C10H6S2 (P-1), on the lattice of C10H6Se2
functional: r2SCAN+D3(BJ)-ATM
remark: doubtful
hole effective mass (harmonic mean over directions): 3.506 mₑ

fcc Ar (Fm-3m), at 4.5 GPa
functional: LDA
remark: doubtful
hole effective mass (harmonic mean over directions): 1.537 mₑ

Mn2GeCl6 (P-31m)
functional: rev-vdW-DF2
remark: doubtful
hole effective mass (harmonic mean over directions): 1.561 mₑ

Zn5S3Se2 (R3m), -0.75% uniaxial strain along [0001]
functional: r2SCAN
hole effective mass (harmonic mean over directions): 0.420 mₑ
E_strained − E_unstrained: 0.476 meV atom⁻¹
tension-positive uniaxial stress: -0.877 GPa

Si3CO8 (C2)
functional: r2SCAN
remark: doubtful
hole effective mass (harmonic mean over directions): 5.405 mₑ

Zn2HgS2Te (Cm)
functional: PBEsol
hole effective mass (harmonic mean over directions): 0.143 mₑ
Hill shear modulus: 24.21 GPa
Young's modulus (Voigt–Reuss–Hill average): 64.21 GPa
ν (Hill average): 0.326
speed of sound (longitudinal, polycrystalline): 3.930 km s⁻¹

orthorhombic-I HfO2 (Pbca), +4.5% shear strain between [001] and [010]
functional: AK13
hole effective mass (harmonic mean over directions): 2.541 mₑ

Be2HgZn2Se5 (R3m)
functional: r2SCAN
hole effective mass (harmonic mean over directions): 0.465 mₑ

Rb2InGaAs2O (Cm), at 2 GPa
functional: GLLB-SC
remark: doubtful
hole effective mass (harmonic mean over directions): 0.455 mₑ

PbGe3SSe3 (Cm)
functional: BLYP
hole effective mass (harmonic mean over directions): 0.111 mₑ

MgGeO3 (R32)
functional: HSE06
remark: doubtful
hole effective mass (harmonic mean over directions): 2.379 mₑ

MgPb2SnTe3S (Pm)
functional: mTASK
hole effective mass (harmonic mean over directions): 0.160 mₑ